Crystal & Case & Theory & Remark & Result \\
\hline
aqueous-phase oxidation by H$_{2}$O$_{2}$ of the Si-H bond in silicon modeled as a Si(SiH$_{3}$)$_{3}$-H cluster & no further explicit waters, etchant at 1 mol/L, one-step oxidation & ωB97M-V/SMD//B3LYP-D4 & this method missed its lab check; a closed shell was kept, though an open one is lower; probably too high, as this functional overestimates saddles with a long O-O bond & electronic energy of the transition state relative to the separated reactants (Si-O forms, H-O forms, Si-H breaks, O-O breaks and H transfer) 162.0 kJ/mol \\
aqueous oxidation of the Si-H bond of SiH-H on an edge of a ten-atom cage cut from silicon and capped with H, as on a (100) face (a cluster model of silicon) by H2SO5 & concerted oxidation pathway, 3 extra explicit waters, 1 mol L⁻¹ pre-associated etchant & ωB97M-V/SMD//B3LYP-D4 & this method missed its lab check; probably too high, as this functional overestimates saddles with a long O-O bond & electronic energy of the transition state relative to the separated reactants (Si-O forms, H-O forms, Si-H breaks, O-O breaks and H transfer) 96.4 kJ/mol \\
aqueous H$_{2}$O$_{2}$ + HCl oxidation of the Si–H bond of SiH–H on the edge of a Si₁₀ cage (H-capped cluster model of Si(100)) & concerted oxidation pathway, 3 extra explicit waters, 1 mol L⁻¹ pre-associated etchant & ωB97M-V/SMD//B3LYP-D4 & this method missed its lab check; probably too high, as this functional overestimates saddles with a long O-O bond & electronic energy of the transition state relative to the separated reactants (Si-O forms, H-O forms, Si-H breaks, O-O breaks and H transfer) 95.6 kJ/mol \\
In–N bond cleavage in In(OH)$_{2}$(H$_{2}$O)-NHIn(OH)$_{2}$(H$_{2}$O) (a cluster model of InN) by OH⁻ in aqueous solution & 3 extra explicit H2O, [etchant] = 1 M, hydrolysis pathway & ωB97M-V/SMD//B3LYP-D4 & this method missed its lab check; includes the metal's uptake of water; the metal may hold too few waters; forms with a further bridge, which can be much lower, were left out & electronic energy of the transition state relative to the separated reactants (In-N breaks and H transfer) -75.7 kJ/mol \\
Ge(GeH$_{3}$)$_{3}$-H germanium model cluster with its Ge-H bond oxidized by H$_{2}$O$_{2}$ + HF in aqueous solution & concerted oxidation pathway, 3 extra explicit waters, 1 mol L⁻¹ pre-associated etchant & ωB97M-V/SMD//B3LYP-D4 & this method missed its lab check; probably too high, as this functional overestimates saddles with a long O-O bond & electronic energy of the transition state relative to the separated reactants (Ge-O forms, H-O forms, Ge-H breaks, O-O breaks and H transfer) 97.2 kJ/mol \\
the aqueous oxidation of the Si-H bond of SiH(GeH3)2-H (a cluster model of SiGe) by H2O2 with HCl & 3 further explicit waters, etchant at 1 mol/L, its parts already together, one-step oxidation & ωB97M-V/SMD//B3LYP-D4 & this method missed its lab check; probably too high, as this functional overestimates saddles with a long O-O bond & electronic energy of the transition state relative to the separated reactants (Si-O forms, H-O forms, Si-H breaks, O-O breaks and H transfer) 98.9 kJ/mol \\
aqueous-phase oxidation of the Ge-Ge bond of GeH$_{2}$(GeH$_{3}$)-GeH$_{3}$ (Ge cluster model) by H$_{2}$O$_{2}$ + F⁻ & concerted oxidation pathway, 3 extra explicit waters, 1 mol L⁻¹ pre-associated etchant & ωB97M-V/SMD//B3LYP-D4 & this method missed its lab check & electronic energy of the transition state relative to the separated reactants (2 Ge-O bonds form, Ge-Ge breaks, O-O breaks and H transfer) 121.5 kJ/mol \\
the aqueous oxidation of the Ge-H bond of GeH(GeH3)2-H (a cluster model of germanium) by Cl2 & 3 further explicit waters, etchant at 1 mol/L, one-step oxidation & ωB97M-V/SMD//B3LYP-D4 & this method missed its lab check; no saddle was found, so a constrained structure stands in for it & electronic energy of the transition state relative to the separated reactants (Ge-Cl forms, H-O forms, Ge-H breaks, Cl-Cl breaks and H transfer) -20.9 kJ/mol \\